C40 tungsten disilicide, p-type conduction / HSE06 + spin-orbit coupling / Seebeck coefficient at 900 K (doping 1e+18 per cm³) 12 μV/K / Seebeck coefficient at 900 K (doping 1e+19 per cm³) 127 μV/K / Seebeck coefficient at 900 K (doping 1e+20 per cm³) 253 μV/K / Seebeck coefficient at 900 K (doping 1e+21 per cm³) 117 μV/K
trigonal Pb₃Mg₃(TeO₆)(PO₄)₂ [P321, no. 150], p-type conduction / HSE06 + spin-orbit coupling / Seebeck coefficient at 900 K (doping 1e+18 per cm³) 767 μV/K / Seebeck coefficient at 900 K (doping 1e+19 per cm³) 569 μV/K / Seebeck coefficient at 900 K (doping 1e+20 per cm³) 371 μV/K / Seebeck coefficient at 900 K (doping 1e+21 per cm³) 178 μV/K
monoclinic CuGaSeS [Cc, no. 9], conduction electrons / HSE06 + spin-orbit coupling / Seebeck coefficient at 900 K (doping 1e+18 per cm³) -406 μV/K / Seebeck coefficient at 900 K (doping 1e+19 per cm³) -217 μV/K / Seebeck coefficient at 900 K (doping 1e+20 per cm³) -81 μV/K
triclinic Ti₂O(PO₄)₂ [P1̄, no. 2], conduction electrons / HSE06 + spin-orbit coupling (remark: The electrons are so heavy that they may hop rather than move in bands, which the calculation assumes) / Seebeck coefficient at 900 K (doping 1e+18 per cm³) -886 μV/K / Seebeck coefficient at 900 K (doping 1e+19 per cm³) -687 μV/K / Seebeck coefficient at 900 K (doping 1e+20 per cm³) -489 μV/K / Seebeck coefficient at 900 K (doping 1e+21 per cm³) -292 μV/K
orthorhombic Ag₂GeTeS₂ [Imm2, no. 44], conduction electrons / r²SCAN + spin-orbit coupling (remark: The undoped crystal's own electrons and holes change the coefficient by 10 μV/K or more up to 10¹⁸ per cm³ at 600 K and up to 10¹⁹ at 900 K, and the second set's often at heavier doping and lower temperature too. Those values hang on the gap, and on giving electrons and holes the same relaxation time. r2SCAN usually makes a gap too narrow. HSE06 gives these bands a gap of 0.97 eV) / Seebeck coefficient at 900 K (doping 1e+18 per cm³) -220 μV/K / Seebeck coefficient at 900 K (doping 1e+19 per cm³) -321 μV/K / Seebeck coefficient at 900 K (doping 1e+20 per cm³) -215 μV/K / Seebeck coefficient at 900 K (doping 1e+21 per cm³) -71 μV/K
tetragonal AgIn₃As₂S₂ [P4̄m2, no. 115], conduction electrons / HSE06 + spin-orbit coupling / Seebeck coefficient at 900 K (doping 1e+18 per cm³) -309 μV/K / Seebeck coefficient at 900 K (doping 1e+19 per cm³) -155 μV/K
ZrGeTeSe3 [Cmc21], holes / HSE06 + spin-orbit coupling / Seebeck coefficient at 900 K (doping 1e+18 per cm³) 430 μV/K / Seebeck coefficient at 900 K (doping 1e+19 per cm³) 360 μV/K / Seebeck coefficient at 900 K (doping 1e+20 per cm³) 178 μV/K / Seebeck coefficient at 900 K (doping 1e+21 per cm³) 55 μV/K
tetragonal CaGeN₂ [I4̄2d, no. 122], p-type conduction / r²SCAN + spin-orbit coupling / Seebeck coefficient at 900 K (doping 1e+18 per cm³) 699 μV/K / Seebeck coefficient at 900 K (doping 1e+19 per cm³) 501 μV/K / Seebeck coefficient at 900 K (doping 1e+20 per cm³) 310 μV/K / Seebeck coefficient at 900 K (doping 1e+21 per cm³) 160 μV/K
tetragonal Sr₄As₂O [I4/mmm, no. 139], conduction electrons / r²SCAN + spin-orbit coupling / Seebeck coefficient at 900 K (doping 1e+18 per cm³) -508 μV/K / Seebeck coefficient at 900 K (doping 1e+19 per cm³) -312 μV/K / Seebeck coefficient at 900 K (doping 1e+20 per cm³) -140 μV/K
LiOH·H2O [C2/m], electrons / HSE06 + spin-orbit coupling / Seebeck coefficient at 900 K (doping 1e+18 per cm³) -562 μV/K / Seebeck coefficient at 900 K (doping 1e+19 per cm³) -365 μV/K / Seebeck coefficient at 900 K (doping 1e+20 per cm³) -179 μV/K
anticotunnite lithium oxide, conduction electrons / HSE06 + spin-orbit coupling / Seebeck coefficient at 900 K (doping 1e+18 per cm³) -606 μV/K / Seebeck coefficient at 900 K (doping 1e+19 per cm³) -409 μV/K / Seebeck coefficient at 900 K (doping 1e+20 per cm³) -218 μV/K / Seebeck coefficient at 900 K (doping 1e+21 per cm³) -73 μV/K
orthorhombic Sr₂Al₂O₅ [Ima2, no. 46], conduction electrons / r²SCAN + spin-orbit coupling / Seebeck coefficient at 900 K (doping 1e+18 per cm³) -549 μV/K / Seebeck coefficient at 900 K (doping 1e+19 per cm³) -352 μV/K / Seebeck coefficient at 900 K (doping 1e+20 per cm³) -168 μV/K